At the DFT-LDA level, Au₂PdCu₃ (space group P4/mmm, #123) shows a density of states within about 0.4 eV of the Fermi level of 0.305 states/eV per atom.